Simulation summary

## WMoO6 [P21/m]
LDA results
calculated minimum vertical band gap: 1.815 eV

## ordered Hf0.25Ti0.75O2 [Cm, monoclinic], +1.2% shear, axes [001] and [010]
PBEsol results
E_strain: 0.259 meV/atom
shear stress τ: 0.564 GPa

## LaFe3Si2 [P6/mmm, hexagonal], ferromagnetically ordered
r2SCAN results
average DOS within approximately ±0.4 eV of the Fermi level: 0.865 states/eV per atom
spin polarization near the Fermi level: -24.76 %
largest atomic spin magnetic moment: 2.206 Bohr magnetons

## Ba2ZrPbO6 [P4/mmm, tetragonal]
r2SCAN results
ΔEf: -2.75 eV/atom

## MnBiGaTe4, two-dimensional structure, keeping the MnBiInTe4 lattice
PBE results
net spin moment: 0.66 Bohr magnetons per atom

## WMoS2Se2 [P3m1]
GLLB-SC results
harmonic mean of the directional hole effective masses: 0.831 m0

## In4S3Te3 [P2/m]
PBE+D3(BJ) results
lowest optical-branch frequency at the BZ center (negative for an imaginary mode): -82.66 cm⁻¹

## CaH4ZnO4, two-dimensional structure, biaxially strained in plane by +1%
PBE results
ionization potential (IP): 4.39 eV